First-principles data

Task: estimate the HSE result for the (10-1) surface of SrTaF7 (P21/m) (ending in F over 2 F, F, Ta, Sr and 2 F, from the bulk band edges).
Answer: ionization potential (IP) 11.06 eV